Simulation summary

crystal	symmetry	case	functional	remark	energy of formation [eV/atom]
monoclinic Cu$_2$In$_2$S$_3$Se	C2	-	r2SCAN meta-GGA	-	-0.63
orthorhombic Cd$_3$Sn$_5$O$_8$	Fmm2	-	LAK	doubtful: it includes the strain energy of another functional's geometry	-1.30
TaAs2	I4/mmm	-	DFT-LDA	-	-0.33
rhombohedral Tl$_3$AsS$_3$	R3m	-	GGA-PBEsol	-	-0.29
PdPtGe2	P4mm	started as P4mm	GGA-PBEsol	-	-0.45
hexagonal InI$_3$O$_9$	P6$_3$	-	PW91	doubtful: it includes the strain energy of another functional's geometry	-0.51
monoclinic ZrNb$_7$N$_8$	P2/m	-	GGA-PBEsol	-	-1.31
tetragonal CoPt$_2$Ni	I-4m2	-	r2SCAN meta-GGA	doubtful: it includes the strain energy of another functional's geometry	-0.10
monoclinic PbZn$_3$Se$_2$Te$_2$	Pm	-	DFT-LDA	-	-0.41
ErFe3BC2	P6_3/mmc, No. 194	-	GGA-PBE	-	0.00
monoclinic bismuth indate	C2/m	-	GGA-PBEsol	-	-1.36
orthorhombic Na$_2$AuP	Cmcm	-	PBE+D3	-	-0.44
Ru4Ir3	R-3m	-	GGA-PBE	doubtful: it includes the strain energy of another functional's geometry	0.02
orthorhombic TaCuAl	Cmmm	-	MACE-MPA-0 (machine-learned potential)	-	-0.10
half-Heusler ScNiSb	F-43m	-	PET-OMat-S (machine-learned potential)	-	-0.88
cubic NbMo	Pm-3m	-	r2SCAN meta-GGA	-	-0.13
cubic samarium monotelluride	Fm-3m	-	DFT-LDA	-	-1.69
tetragonal ScTaPd$_6$	P4/mmm	-	PET-OMat-S (machine-learned potential)	-	-0.68
MnP-type nickel germanide	-	-	RPBE	-	-0.28
orthorhombic lithium orthotantalate	Pmn2$_1$	-	GGA-PBE	-	-2.51
rhombohedral CoNiGe$_4$	R-3m	-	SevenNet-l3i5 (machine-learned potential)	-	-0.20
trigonal Ag$_2$Ga$_2$Se$_3$Te	P3m1	-	DFT-LDA	-	0.00
monoclinic CSi$_2$O$_6$	C2	-	GGA-PBE	-	-2.12
monoclinic Nb$_3$ZrC$_2$	Cm	-	GGA-PBE	doubtful: it includes the strain energy of another functional's geometry	-0.56